Computed values

| crystal | system | functional | remark | BE(Ru 3d5/2) relative to the Fermi edge with single-line experimental calibration [eV] | Ru 3d5/2 binding energy shift relative to the substrate peak [eV] |
|---|---|---|---|---|---|
| bare Ru(0001) | surface Ru atom (bonded to 9 Ru, and to Ti of the adsorbate; level with the adsorbate-free surface's top heavy atom) beside intact adsorbed TiF4, coverage 0.99 per nm² | PBEsol ΔSCF on r2SCAN+rVV10 geometries | its lab check passed, but had no case like this | 279.53 | -0.47 |